Calculations on amorphous Ru50Mo50 (melt-quenched) with GGA-PBEsol (remark: a learned potential made the glass) yield a shortest Mo–Mo nearest-neighbor distance of 2.39 Å, a minimum Mo–Ru nearest-neighbour separation of 2.37 Å and a shortest Ru–Ru nearest-neighbor distance of 2.44 Å.
Calculations on randomly distributed Mo_Ni substitutional defects in nickel monoaluminide [Pm-3m, No. 221] (6.1 per 100 lattice sites, or 12% of the Ni sites) with GGA-PBEsol yield a minimum Mo–Mo nearest-neighbor distance of 2.43 Å, a d_min(Mo–Ni) of 2.79 Å, a d_min(Mo–Al) of 2.47 Å, a minimum Ni–Ni nearest-neighbor distance of 2.69 Å, a d_min(Ni–Al) of 2.35 Å and a minimum Al–Al nearest-neighbor distance of 2.61 Å.